Q: What does r2SCAN+rVV10 give for NaGeI3 (space group P21/m)?
A: The first-neighbor distance r(Ge–I) is 2.88 Å and the first-neighbor distance r(Na–I) is 3.09 Å.

Q: What does DFT-r2SCAN give for Cu2Mg3Si4O14 (space group C2/c)?
A: The first-neighbor distance r(Si–O) is 1.59 Å, the first-neighbor distance r(Cu–O) is 1.81 Å and the first-neighbor distance r(Mg–O) is 1.96 Å.

Task: estimate the DFT-r2SCAN result for Cr4RhIr7 (space group P-1).
Answer: first-neighbor distance r(Cr–Ir) 2.61 Å and first-neighbor distance r(Cr–Rh) 2.64 Å

Q: What does r2SCAN+rVV10 give for barium bismuth antimonide (Ba5Bi5Sb2) (space group No. 12)?
A: The first-neighbor distance r(Bi–Sb) is 3.06 Å, the closest Bi–Bi contact distance is 3.28 Å, the first-neighbor distance r(Ba–Bi) is 3.53 Å and the first-neighbor distance r(Ba–Sb) is 3.57 Å.

Q: What does DFT-r2SCAN give for Pu2Rh2In (space group P4/mbm)?
A: The first-neighbor distance r(Pu–Rh) is 2.78 Å and the first-neighbor distance r(Rh–In) is 2.93 Å.

Task: estimate the DFT-r2SCAN result for CoRh2Al3 (space group P4/mmm).
Answer: first-neighbor distance r(Co–Al) 2.48 Å and first-neighbor distance r(Rh–Al) 2.56 Å

Task: estimate the r2SCAN+rVV10 result for Cs3K2CuSb2 (space group R-3m).
Answer: first-neighbor distance r(Cu–Sb) 2.49 Å, first-neighbor distance r(K–Sb) 3.57 Å, first-neighbor distance r(Cs–Cu) 3.63 Å and first-neighbor distance r(Cs–K) 3.81 Å

Task: estimate the DFT-r2SCAN result for intermetallic AgZnIn4 (space group No. 123).
Answer: first-neighbor distance r(Zn–In) 2.83 Å and first-neighbor distance r(Ag–In) 2.86 Å

Task: estimate the DFT-r2SCAN result for platinum silver phosphide (Pt5AgP) (space group No. 123).
Answer: first-neighbor distance r(Pt–P) 2.43 Å and first-neighbor distance r(Pt–Ag) 2.77 Å

Task: estimate the DFT-r2SCAN result for Sc3Ru2Pd (space group P4/mmm).
Answer: first-neighbor distance r(Sc–Ru) 2.72 Å and first-neighbor distance r(Sc–Pd) 2.85 Å

Q: What does DFT-r2SCAN give for potassium rhodium oxide (K3Rh2O6) (space group No. 148)?
A: The first-neighbor distance r(Rh–O) is 1.98 Å and the first-neighbor distance r(K–O) is 2.63 Å.

Task: estimate the r2SCAN+rVV10 result for sodium technetium bromide (Na2TcBr6) (space group No. 14).
Answer: first-neighbor distance r(Tc–Br) 2.52 Å and first-neighbor distance r(Na–Br) 2.95 Å

Task: estimate the r2SCAN+rVV10 result for PdSiTe4 (space group No. 36).
Answer: first-neighbor distance r(Pd–Si) 2.33 Å, first-neighbor distance r(Si–Te) 2.62 Å, first-neighbor distance r(Pd–Te) 2.73 Å and closest Te–Te contact distance 2.74 Å

Q: What does r2SCAN+rVV10 give for lanthanum manganese chloride (La7MnCl12) (space group No. 148)?
A: The first-neighbor distance r(La–Mn) is 2.74 Å and the first-neighbor distance r(La–Cl) is 2.84 Å.

Task: estimate the DFT-r2SCAN result for tungsten manganese boride (WMnB) (space group No. 12).
Answer: closest B–B contact distance 1.86 Å, first-neighbor distance r(Mn–B) 2.17 Å and first-neighbor distance r(W–B) 2.30 Å

Q: What does DFT-r2SCAN give for lanthanum iron silicide (LaFe9Si4) (space group No. 140)?
A: The closest Fe–Fe contact distance is 2.42 Å, the first-neighbor distance r(Fe–Si) is 2.45 Å and the first-neighbor distance r(La–Si) is 3.33 Å.

Task: estimate the DFT-r2SCAN result for molybdenum chromium gallium carbide (Mo2Cr4Ga3C3) (space group No. 15).
Answer: first-neighbor distance r(Cr–C) 1.98 Å, first-neighbor distance r(Mo–C) 2.07 Å and first-neighbor distance r(Cr–Ga) 2.63 Å

Q: What does DFT-r2SCAN give for intermetallic Ba5Pt (space group No. 51)?
A: The first-neighbor distance r(Ba–Pt) is 3.18 Å and the closest Ba–Ba contact distance is 3.87 Å.

Task: estimate the r2SCAN+rVV10 result for rubidium thallium protactinium bromide (RbTlPaBr6) (space group No. 163).
Answer: first-neighbor distance r(Pa–Br) 2.81 Å, first-neighbor distance r(Tl–Br) 3.30 Å and first-neighbor distance r(Rb–Br) 3.41 Å

Q: What does DFT-r2SCAN give for intermetallic Hf3Ta2Ga3 (space group No. 193)?
A: The closest Ta–Ta contact distance is 2.72 Å and the first-neighbor distance r(Hf–Ga) is 2.73 Å.

Task: estimate the DFT-r2SCAN result for strontium indium silicide (Sr3In2Si2) (space group No. 71).
Answer: first-neighbor distance r(In–Si) 2.65 Å, first-neighbor distance r(Sr–Si) 3.32 Å and first-neighbor distance r(Sr–In) 3.37 Å

Task: estimate the r2SCAN+U result for Zn2Y (BaZnFe6O11).
Answer: first-neighbor distance r(Fe–O) 1.86 Å, first-neighbor distance r(Zn–O) 1.95 Å and first-neighbor distance r(Ba–O) 2.76 Å

Task: estimate the r2SCAN+U result for magnesium americium vanadium oxide (MgAm2VO6) (space group No. 12).
Answer: first-neighbor distance r(V–O) 1.87 Å, first-neighbor distance r(Mg–O) 2.03 Å and first-neighbor distance r(Am–O) 2.37 Å

Q: What does r2SCAN+rVV10 give for thallium indium chloride (Tl2InCl3) (space group No. 63)?
A: The first-neighbor distance r(In–Cl) is 2.71 Å and the first-neighbor distance r(Tl–Cl) is 3.07 Å.

Task: estimate the DFT-r2SCAN result for Y3CoAu (space group C2/m).
Answer: closest Co–Co contact distance 2.27 Å, first-neighbor distance r(Y–Co) 2.72 Å and closest Au–Au contact distance 2.87 Å

Q: What does DFT-r2SCAN give for intermetallic Zr4FeAl (space group No. 124)?
A: The closest Al–Al contact distance is 2.68 Å, the closest Fe–Fe contact distance is 2.68 Å and the first-neighbor distance r(Zr–Fe) is 2.78 Å.

Task: estimate the DFT-r2SCAN result for V2Co2Ni5 (space group P-1).
Answer: first-neighbor distance r(V–Co) 2.42 Å, first-neighbor distance r(Co–Ni) 2.45 Å and first-neighbor distance r(V–Ni) 2.45 Å

Q: What does r2SCAN+U give for strontium lanthanum cobalt oxide (SrLa2Co3O9) (space group No. 1)?
A: The first-neighbor distance r(Co–O) is 1.83 Å, the first-neighbor distance r(La–O) is 2.48 Å and the first-neighbor distance r(Sr–O) is 2.61 Å.

Q: What does DFT-r2SCAN give for intermetallic ScPtZn3 (space group No. 221)?
A: The first-neighbor distance r(Pt–Zn) is 2.60 Å, the closest Zn–Zn contact distance is 2.72 Å and the first-neighbor distance r(Sc–Zn) is 2.82 Å.

Task: estimate the r2SCAN+rVV10 result for cesium strontium mercury iodide (CsSrHgI5) (space group No. 15).
Answer: first-neighbor distance r(Hg–I) 2.81 Å, first-neighbor distance r(Sr–I) 3.13 Å and first-neighbor distance r(Cs–I) 3.72 Å

Q: What does DFT-r2SCAN give for intermetallic Ca2Zn3InGa4 (space group No. 115)?
A: The first-neighbor distance r(Zn–Ga) is 2.44 Å, the first-neighbor distance r(In–Ga) is 2.69 Å and the first-neighbor distance r(Ca–Zn) is 3.19 Å.

Task: estimate the DFT-r2SCAN result for A15 Nb3Ga.
Answer: closest Nb–Nb contact distance 2.58 Å and first-neighbor distance r(Nb–Ga) 2.89 Å